Computed values

At the ωB97M-V/SMD//B3LYP-D4 level, the first intermediate in the aqueous cleavage of the Ti-O bond of Ti(OSiH3)2(OH)-OSiH3 (a cluster model of a silicate of Ti) by H3PO4 (3 further explicit waters, etchant at 1 mol/L, a path on which the metal first binds the new group; at this point: with the bond whole and a new group other than water on the metal) shows a Wiberg bond index of the Ti–O bond to the leaving group of 0.92, an intrinsic atomic orbital partial charge on the central titanium atom of 1.47 e and a partial charge on the leaving oxygen from intrinsic atomic orbital analysis of -0.86 e.